{"compound": "Ti3S2Se4", "space_group": "P3m1", "method": "rVV10", "lowest optical phonon at the zone centre (negative if imaginary) [cm⁻¹]": 25.17}
{"compound": "TeS2", "space_group": "R-3m, rhombohedral", "system": "ε_biax = -1% in the (0001) plane", "method": "r2SCAN+D3(BJ)", "lowest optical phonon at the zone centre (negative if imaginary) [cm⁻¹]": 54.20}
{"compound": "Ni2AuSn2", "space_group": "P3m1", "system": "at 3 GPa", "method": "WC", "lowest optical phonon at the zone centre (negative if imaginary) [cm⁻¹]": 76.59}
{"compound": "CsKH2S2", "space_group": "Pm, monoclinic", "method": "GGA-PBEsol", "lowest optical phonon at the zone centre (negative if imaginary) [cm⁻¹]": 27.57, "mean electronic relative permittivity": 2.972, "long-wavelength refractive index (mean over directions)": 1.724}
{"compound": "Al3PTe2", "space_group": "I4/mmm, tetragonal", "method": "GGA-PBEsol", "lowest optical phonon at the zone centre (negative if imaginary) [cm⁻¹]": 47.19}
{"compound": "Pt4AlGa3Ge4", "space_group": "P-43m, cubic", "system": "ε_[001] = +2%, uniaxial", "method": "CHGNet 0.3.0 (machine-learned potential)", "lowest optical phonon at the zone centre (negative if imaginary) [cm⁻¹]": -48.03}
{"compound": "MoSi2-type Au2Al", "space_group": "I4/mmm, tetragonal", "system": "ε_biax = +2% in the (110) plane", "method": "HSE", "lowest optical phonon at the zone centre (negative if imaginary) [cm⁻¹]": 66.68}
{"compound": "Cd2Hg3Te5", "space_group": "I-4m2", "method": "r²SCAN", "lowest optical phonon at the zone centre (negative if imaginary) [cm⁻¹]": 18.43}
{"compound": "ordered Ge0.2Si0.8C", "space_group": "I-4, tetragonal", "method": "GFN1-xTB (tight binding)", "lowest optical phonon at the zone centre (negative if imaginary) [cm⁻¹]": 237.7}
{"compound": "VWCuPt", "space_group": "Pmmm, orthorhombic", "method": "BEEF-vdW", "lowest optical phonon at the zone centre (negative if imaginary) [cm⁻¹]": 111.4}
{"compound": "Sc6O", "space_group": "P-31m, trigonal", "system": "ε_[0001] = -1.5%, uniaxial", "method": "GGA-PBEsol", "lowest optical phonon at the zone centre (negative if imaginary) [cm⁻¹]": 157.0}
{"compound": "NaAlAsH", "space_group": "P6_3mc, hexagonal", "system": "at 9 GPa", "method": "r²SCAN", "lowest optical phonon at the zone centre (negative if imaginary) [cm⁻¹]": 87.24, "mean electronic relative permittivity": 6.060, "long-wavelength refractive index (mean over directions)": 2.462, "birefringence (extraordinary less ordinary index)": -0.380}
{"compound": "Bi3SbS4Br4", "space_group": "P1, triclinic", "system": "(100)-plane biaxial strain: +2.4%, cell clamped out of plane", "method": "rVV10", "lowest optical phonon at the zone centre (negative if imaginary) [cm⁻¹]": 31.77}
{"compound": "In3Al2N3P2", "space_group": "R3m, rhombohedral", "system": "lattice parameters set to Ga3Al2N3P2 values", "method": "r²SCAN", "lowest optical phonon at the zone centre (negative if imaginary) [cm⁻¹]": -37.58}
{"compound": "AlB2-type YSi2", "system": "ε_[1-100] = +2.4%, uniaxial", "method": "DFT-LDA", "lowest optical phonon at the zone centre (negative if imaginary) [cm⁻¹]": 136.1}
{"compound": "Ni2CuIn4", "space_group": "I4/mmm, tetragonal", "method": "GGA-PBEsol", "lowest optical phonon at the zone centre (negative if imaginary) [cm⁻¹]": 26.58, "resistivity from phonons at 300 K (in the basal plane) [μΩ cm]": 11.26, "resistivity from phonons at 300 K (along c) [μΩ cm]": 12.90, "electron-phonon coupling constant λ": 0.386, "electrons' mean free path at 300 K [nm]": 9.767}
{"compound": "Ta2Pt3", "space_group": "I4/mmm, tetragonal", "method": "r²SCAN", "lowest optical phonon at the zone centre (negative if imaginary) [cm⁻¹]": 63.17}
{"compound": "HfPt2S5Se", "space_group": "P3m1", "method": "r2SCAN+D3(BJ)", "lowest optical phonon at the zone centre (negative if imaginary) [cm⁻¹]": 23.38}
{"compound": "BaZnTe2O7", "space_group": "Ama2, orthorhombic", "system": "ε_biax = -3% in the (001) plane", "method": "MACE-MPA-0 (machine-learned potential)", "lowest optical phonon at the zone centre (negative if imaginary) [cm⁻¹]": 22.91}
{"compound": "Y3Pt2Ga", "space_group": "P4/mmm, tetragonal", "method": "PET-OMat-S (machine-learned potential)", "lowest optical phonon at the zone centre (negative if imaginary) [cm⁻¹]": 48.07}
{"compound": "ordered Hf0.5Ti0.5Nb4", "space_group": "Cmmm, orthorhombic", "system": "ε_biax = +3% in the (010) plane", "method": "PET-MAD-S 1.6 (machine-learned potential)", "lowest optical phonon at the zone centre (negative if imaginary) [cm⁻¹]": 34.59}
{"compound": "In2B5Sb7", "space_group": "R3m, rhombohedral", "method": "MACE-MPA-0 (machine-learned potential)", "lowest optical phonon at the zone centre (negative if imaginary) [cm⁻¹]": 11.78}
{"compound": "GaBiO4", "space_group": "Cmmm, orthorhombic", "method": "DFT-LDA", "remark": "doubtful", "lowest optical phonon at the zone centre (negative if imaginary) [cm⁻¹]": 79.40}
{"compound": "Hf5TiS6", "space_group": "P-62m, hexagonal", "method": "r²SCAN", "lowest optical phonon at the zone centre (negative if imaginary) [cm⁻¹]": 128.4}
{"compound": "PbSi3CGe3", "space_group": "Pmm2, orthorhombic", "method": "GGA-PBEsol", "lowest optical phonon at the zone centre (negative if imaginary) [cm⁻¹]": 77.33}
{"compound": "MnIrO3", "space_group": "R-3", "method": "GGA-PBEsol", "remark": "not the ground state", "lowest optical phonon at the zone centre (negative if imaginary) [cm⁻¹]": 120.0}
{"compound": "HgO", "space_group": "P3221", "method": "rVV10", "lowest optical phonon at the zone centre (negative if imaginary) [cm⁻¹]": 37.30}
{"compound": "B2PAs", "space_group": "Pmc2_1, orthorhombic", "system": "(001)-plane biaxial strain: +2.4%, cell clamped out of plane", "method": "HSE", "lowest optical phonon at the zone centre (negative if imaginary) [cm⁻¹]": 146.1}
{"compound": "ordered Mo0.25W0.75", "space_group": "Immm, orthorhombic", "system": "ε_biax = +2% in the (010) plane", "method": "optB88-vdW", "lowest optical phonon at the zone centre (negative if imaginary) [cm⁻¹]": 105.9}
{"compound": "ZrAuGa", "space_group": "F-43m", "method": "GGA-PBEsol", "lowest optical phonon at the zone centre (negative if imaginary) [cm⁻¹]": 167.2, "birefringence (extraordinary less ordinary index)": 0.000}
{"compound": "Ga3BAs4", "space_group": "P-4m2, tetragonal", "system": "lattice parameters set to Ga3BP4 values", "method": "PET-MAD-S 1.6+D3(BJ) (machine-learned potential)", "lowest optical phonon at the zone centre (negative if imaginary) [cm⁻¹]": 63.05}
{"compound": "RbRhTe2", "space_group": "R-3m", "system": "on the lattice of KRhTe2", "method": "PET-MAD-S 1.6 (machine-learned potential)", "lowest optical phonon at the zone centre (negative if imaginary) [cm⁻¹]": 73.79}